Computed values

ωB97M-V//ωB97X-D3(BJ) predicts that gaseous Mo(OSi(NH2)3)(N(CH3)2)3 has a spin multiplicity of the ground state of 3.

ωB97M-V//ωB97X-D3(BJ) gives gaseous Mo(cyclo[NSiH2NHSiH2])(N(CH3)2)3 a spin multiplicity of the ground state of 1.

ωB97M-V//ωB97X-D3(BJ) gives gaseous Mo(SiH3O)(acac)2(OH) (acac: acetylacetonate) a spin multiplicity of the ground state of 3.

ωB97M-V//ωB97X-D3(BJ) predicts that gaseous Mn(CH3O)Cp has a spin multiplicity of the ground state of 6.